First-principles data

| formula | case | method | remark | result |
|---|---|---|---|---|
| the aqueous cleavage of the Si-N bond of Si(OH)3-NHSiH3 (a cluster model of silicon nitride) by F⁻ | no further explicit waters, etchant at 1 mol/L, associative path | PBE0-D3(BJ)/SMD//B3LYP-D4 | this method missed its lab check; with so few waters the separated reactants lie too high, so the etchant seems too reactive | Gibbs energy of the reactant complex relative to the separated reactants (25 °C) -41.3 kJ/mol; Gibbs energy of the first transition state relative to the separated reactants (Si-F forms, 25 °C) -13.8 kJ/mol; Gibbs energy of the intermediate relative to the separated reactants (adduct, 25 °C) -43.1 kJ/mol; Gibbs energy of the second transition state relative to the separated reactants (Si-N breaks and H transfer, 25 °C) 27.6 kJ/mol; Gibbs energy of the product complex relative to the separated reactants (25 °C) -52.6 kJ/mol |
| Ge–O bond cleavage in Ge(OH)<sub>2</sub>F-OSiH<sub>3</sub> (a cluster model of SiGe oxide) by HF in aqueous solution | plus 3 explicit H2O, etchant conc. 1 M, proceeding associatively | LC-ωPBE-D3(BJ)/SMD//B3LYP-D4 | this method missed its lab check | Gibbs energy of the reactant complex relative to the separated reactants (25 °C) 19.8 kJ/mol; Gibbs energy of the first transition state relative to the separated reactants (Ge-F forms and H transfer, 25 °C) 27.6 kJ/mol; Gibbs energy of the first intermediate relative to the separated reactants (adduct, 25 °C) 4.7 kJ/mol; Gibbs energy of the second transition state relative to the separated reactants (Ge-O forms and H transfer, 25 °C) 25.8 kJ/mol; Gibbs energy of the second intermediate relative to the separated reactants (adduct, 25 °C) 8.2 kJ/mol; Gibbs energy of the third intermediate relative to the separated reactants (adduct, 25 °C) 35.0 kJ/mol |
| the aqueous oxidation of the In-N bond of InCl2(H2O)-NH2 (a cluster model of InN) by H2O2 | 3 further explicit waters, etchant at 1 mol/L, multistep oxidation | ωB97M-V/C-PCM//B3LYP-D4 | this method missed its lab check; includes the metal's uptake of water; the metal may hold too few waters | Gibbs energy of the reactant complex relative to the separated reactants (25 °C) 3.2 kJ/mol; Gibbs energy of the intermediate relative to the separated reactants (with the bond whole and a new group other than water on the metal, 25 °C) -17.8 kJ/mol; Gibbs energy of the product complex relative to the separated reactants (25 °C) -109.2 kJ/mol |
| hydrolysis of the Si–N bond in the silicon nitride cluster model SiF<sub>3</sub>-NHSiH<sub>3</sub> by water in aqueous solution | associative pathway in pure water, 3 extra explicit H2O | r2SCAN-D4/SMD//B3LYP-D4 | this method missed its lab check | Gibbs energy of the reactant complex relative to the separated reactants (25 °C) 15.4 kJ/mol; Gibbs energy of the first transition state relative to the separated reactants (Si-O forms, 25 °C) 23.8 kJ/mol; Gibbs energy of the first intermediate relative to the separated reactants (adduct, 25 °C) -3.3 kJ/mol; Gibbs energy of the second intermediate relative to the separated reactants (adduct, 25 °C) 2.5 kJ/mol; Gibbs energy of the third transition state relative to the separated reactants (H transfer, 25 °C) -0.5 kJ/mol; Gibbs energy of the third intermediate relative to the separated reactants (adduct, 25 °C) -22.7 kJ/mol |
| Si-N cleavage reaction in silicon nitride wet etching by aqueous OH⁻ (model cluster Si(NH<sub>2</sub>)<sub>2</sub>F-NH<sub>2</sub>) | plus 3 explicit H2O, etchant conc. 1 M, proceeding associatively | DLPNO-CCSD(T)/CBS//B3LYP-D4 plus ωB97M-V/SMD solvation | this method missed its lab check | Gibbs energy of the reactant complex relative to the separated reactants (25 °C) 32.7 kJ/mol; Gibbs energy of the first transition state relative to the separated reactants (Si-O forms and H transfer, 25 °C) 67.0 kJ/mol; Gibbs energy of the first intermediate relative to the separated reactants (adduct, 25 °C) 2.1 kJ/mol; Gibbs energy of the second transition state relative to the separated reactants (H transfer, 25 °C) 13.1 kJ/mol; Gibbs energy of the second intermediate relative to the separated reactants (adduct, 25 °C) -2.4 kJ/mol; Gibbs energy of the third intermediate relative to the separated reactants (adduct, 25 °C) -4.4 kJ/mol |
| the aqueous cleavage of the Si-O bond of Si(CH3)(OH)2-OSiH3 (a cluster model of a low-k organosilicate) by HF | 3 further explicit waters, etchant at 1 mol/L, associative path | ωB97M-V/C-PCM//B3LYP-D4 | this method missed its lab check | Gibbs energy of the reactant complex relative to the separated reactants (25 °C) 22.6 kJ/mol; Gibbs energy of the first transition state relative to the separated reactants (Si-F forms and H transfer, 25 °C) 76.5 kJ/mol; Gibbs energy of the first intermediate relative to the separated reactants (adduct, 25 °C) 69.9 kJ/mol; Gibbs energy of the second intermediate relative to the separated reactants (adduct, 25 °C) 43.6 kJ/mol; Gibbs energy of the product complex relative to the separated reactants (25 °C) 7.9 kJ/mol |
| water-induced rupture of the Ge–Ge bond in the model germanium cluster Ge(GeH<sub>3</sub>)(OH)<sub>2</sub>-GeH<sub>3</sub> with the aid of H<sub>3</sub>PO<sub>4</sub> in aqueous medium | 1 M etchant, +3 explicit H2O, direct reaction, no adduct formed | ωB97M-V/SMD//B3LYP-D4 | this method missed its lab check | Gibbs energy of the reactant complex relative to the separated reactants (25 °C) 12.1 kJ/mol; Gibbs energy of the intermediate relative to the separated reactants (with the bond broken and a new group on the center, 25 °C) 138.5 kJ/mol; Gibbs energy of the second transition state relative to the separated reactants (2 H transfers, 25 °C) 142.9 kJ/mol; Gibbs energy of the product complex relative to the separated reactants (25 °C) 5.8 kJ/mol |
| Si–O bond cleavage in the silicon oxynitride cluster model Si(NH<sub>2</sub>)<sub>3</sub>-OSiH<sub>3</sub> by F⁻ in aqueous solution | plus 3 explicit H2O, etchant conc. 1 M, proceeding associatively | LC-ωPBE-D3(BJ)/SMD//B3LYP-D4 | this method missed its lab check | Gibbs energy of the reactant complex relative to the separated reactants (25 °C) 36.1 kJ/mol; Gibbs energy of the first transition state relative to the separated reactants (Si-F forms, 25 °C) 58.8 kJ/mol; Gibbs energy of the intermediate relative to the separated reactants (adduct, 25 °C) 34.9 kJ/mol; Gibbs energy of the second transition state relative to the separated reactants (Si-O breaks, 25 °C) 77.6 kJ/mol; Gibbs energy of the product complex relative to the separated reactants (25 °C) 17.1 kJ/mol |
| acid hydrolysis of the Si–C bond in Si(CH<sub>2</sub>SiH<sub>3</sub>)<sub>2</sub>(OH)-CH<sub>2</sub>SiH<sub>3</sub> (a cluster model of SiC or SiCO) by H<sub>3</sub>O⁺ in aqueous solution | dissociative route in 1 M etchant with 3 extra explicit solvent waters | LC-ωPBE-D3(BJ)/SMD//B3LYP-D4 | this method missed its lab check; probably too high, as the hydronium must stay beside the bond | Gibbs energy of the reactant complex relative to the separated reactants (25 °C) 25.2 kJ/mol; Gibbs energy of the first transition state relative to the separated reactants (H transfer, 25 °C) 158.2 kJ/mol; Gibbs energy of the first intermediate relative to the separated reactants (with the bond whole, 25 °C) 141.9 kJ/mol; Gibbs energy of the second intermediate relative to the separated reactants (with the bond broken and nothing in its place, 25 °C) 130.6 kJ/mol; Gibbs energy of the third intermediate relative to the separated reactants (with the bond broken and nothing in its place, 25 °C) 122.7 kJ/mol; Gibbs energy of the product complex relative to the separated reactants (25 °C) -46.8 kJ/mol |
| Zr-O bond breaking by HCl(aq) in ZrO<sub>2</sub> modeled as a ZrF<sub>3</sub>-OZr(OH)<sub>3</sub> cluster | microsolvated by 3 additional H2O, c(preassociated etchant) = 1 mol/L, entering ligand first adds to the metal center | ωB97M-V/C-PCM//B3LYP-D4 | this method missed its lab check; includes the metal's uptake of water; the metal may hold too few waters; forms with a further bridge, which can be much lower, were left out | Gibbs energy of the reactant complex relative to the separated reactants (25 °C) -128.1 kJ/mol; Gibbs energy of the first transition state relative to the separated reactants (Zr-Cl forms, 25 °C) -107.8 kJ/mol; Gibbs energy of the intermediate relative to the separated reactants (with the bond whole and a new group other than water on the metal, 25 °C) -185.7 kJ/mol; Gibbs energy of the second transition state relative to the separated reactants (Zr-O breaks, 25 °C) -121.4 kJ/mol; Gibbs energy of the product complex relative to the separated reactants (25 °C) -137.7 kJ/mol |
| aqueous cleavage of the As-O bond of As(OH)2-OAs(OH)2 (a cluster model of the native oxide of a III-V compound of As) by F⁻ | plus 3 explicit H2O, etchant conc. 1 M, proceeding associatively | r2SCAN-D4/SMD//B3LYP-D4 | this method missed its lab check | Gibbs energy of the reactant complex relative to the separated reactants (25 °C) 3.2 kJ/mol; Gibbs energy of the intermediate relative to the separated reactants (adduct, 25 °C) 45.6 kJ/mol; Gibbs energy of the second transition state relative to the separated reactants (As-O breaks, 25 °C) 51.4 kJ/mol; Gibbs energy of the product complex relative to the separated reactants (25 °C) 21.8 kJ/mol |
| aqueous cleavage of the Si-O bond of Si(OCH3)2(CH2OC(O)(CH2CH2CH3))-OCH3 by OH⁻ | plus 3 explicit H2O, etchant conc. 1 M, proceeding associatively | PBE0-D3(BJ)/SMD//B3LYP-D4 | this method missed its lab check | Gibbs energy of the reactant complex relative to the separated reactants (25 °C) 34.4 kJ/mol; Gibbs energy of the first transition state relative to the separated reactants (Si-O forms and H transfer, 25 °C) 69.9 kJ/mol; Gibbs energy of the intermediate relative to the separated reactants (adduct, 25 °C) 20.0 kJ/mol; Gibbs energy of the second transition state relative to the separated reactants (Si-O breaks and H transfer, 25 °C) 39.4 kJ/mol; Gibbs energy of the product complex relative to the separated reactants (25 °C) -16.5 kJ/mol |